Calculated properties

We ran PBEsol on HSE06 geometries on Ni on Mg's site in MgO in Fm-3m (charge 0, spin 1, about Oh symmetry, nucleus: Ni with 6 O at 2.11 Å, part of the defect and with the most spin) (remark: transition-metal guests' couplings missed their lab check; much of the isotropic part may be the PAW potential's error; the orbital term is left out, and may be large) and found that its A_iso(⁶¹Ni) is 58.8 MHz.